First-principles data

compound  space group  system  method  remark  result
Bi2GaIn  P42/nmc, #137  -  PBE  -  lowest zone-center optical phonon frequency (negative if imaginary) 23.98 cm-1
AlSb  F-43m  neutral Sb vacancy, 32-atom cell  PBE+D4  doubtful  total magnetization of the cell 0.498 μB; largest atomic spin magnetic moment 0.085 μB